DFT results

| Crystal | Theory | Remark | Result |
|---|---|---|---|
| orthorhombic LaLuO3 (100) grown on tetragonal Pb2ZrTiO6 (100) [perovskite (110)] | r2SCAN+rVV10 | - | closest atomic contact across the interface 1.96 Å |
| crystalline TaZrC2 gate on ZrO2 | DFT-r2SCAN | a learned potential made the glass; this method failed its lab check | gate electrode EWF 3.696 eV |